DFT results

orthorhombic RaPdO2 (space group Cmcm), P_O, 1 of 16 replaced | r²SCAN | energy of substitution 3.11 eV
cubic Ba2MgPtO6 (space group Fm-3m), Sn_Mg, 1 of 4 replaced | rev-vdW-DF2 (remark: doubtful: it includes the strain energy of another functional's geometry) | energy of substitution 1.96 eV
orthorhombic TaNi5 (space group Cmmm), Ti_Ta, 1 of 6 replaced | PET-OMAD-S (machine-learned potential) | energy of substitution -0.38 eV
HfAu2In (space group Fm-3m), Cd substituting for In, 1 in 8 | SCAN+rVV10 (remark: doubtful: it includes the strain energy of another functional's geometry) | energy of substitution -0.24 eV
scheelite-type BaWO4 (space group I41/a), Ir substituting for W, 1 in 4 | mBEEF (remark: doubtful: it includes the strain energy of another functional's geometry) | energy of substitution 8.54 eV
triclinic Sc3S4 (space group P-1), Te_S (5-fold site), 1 of 16 replaced | MACE-MPA-0 (machine-learned potential) | energy of substitution 1.77 eV
Hf4O (space group C2/c), W substituting for Hf (14-fold site), 1 in 24 | r²SCAN | energy of substitution 2.10 eV
MgInAlSe4 (space group I-4), Ge substituting for Al, 1 in 8 | N12 (remark: doubtful: it includes the strain energy of another functional's geometry) | energy of substitution 2.08 eV